First-principles data

At the GGA-PBEsol level, the (11-20) surface of K2AlF6 [P-3m1] (11.2 Å film) shows an E_surf of 0.31 J/m2.

At the rVV10 level, the Al2C (11-20) surface [P63/mmc] (9.3 Å thin film) (remark: doubtful: it includes the strain energy of another functional's geometry) shows an E_surf of 1.66 J/m2.